First-principles data

monoclinic GdY3Lu4O12 (Pm)
functional: HISS
net magnetization: 0.35 μ_B/atom

monoclinic MnPt2Pd8 (C2/m), in the ferromagnetic phase
functional: N12
net magnetization: 0.45 μ_B/atom

CoCu2 (P-3m1), -1.5% biaxial strain in the (0001) plane
functional: PBEsol
net magnetization: 0.48 μ_B/atom

MnAl (Pm-3m)
functional: r2SCAN
net magnetization: 1.60 μ_B/atom

tetragonal RbMnBi (P4/nmm)
functional: BEEF-vdW
net magnetization: 0.00 μ_B/atom

GdAgS2 (I41md)
functional: LDA+U
net magnetization: 1.75 μ_B/atom

orthorhombic BaAg2MnS4 (I222), [001]–[100] shear strain: +2.25%
functional: optB88-vdW
net magnetization: 0.39 μ_B/atom

Cd2In3MnS8 (R-3m)
functional: HSE06
net magnetization: 0.29 μ_B/atom

trigonal Fe3RhPt2 (P3m1)
functional: HISS
net magnetization: 1.94 μ_B/atom

Al4Fe2IrRh (P4/mmm), on the lattice of Ti4Fe2IrRh
functional: PBEsol
net magnetization: 0.04 μ_B/atom

rhombohedral caesium hexafluoroosmate(V) (R-3m), [1-100] axis strained uniaxially by -0.5%
functional: AM05
net magnetization: 0.38 μ_B/atom

tetragonal Mn2Pt10AsP (I4/mmm), ferromagnetic (101) planes stacked antiferromagnetically
functional: PBEsol
net magnetization: 0.00 μ_B/atom